1. uncovered (111) face of rhodium, surface Rh atom (bonded to 9 Rh, and to C of the adsorbate; 0.1 Å above the adsorbate-free surface's top heavy atom; one of 6 alike) beside reacted Mo(CO)6 (split into C4MoO4 (on Rh) and 2 × CO (on Rh)), coverage 1.01 per nm²: r2SCAN+rVV10 (remark: other products may be lower) shortest bond length Rh-Rh 2.62 Å, longest bond length Rh-Rh 2.74 Å, bond length Rh-C (to the adsorbate) 2.05 Å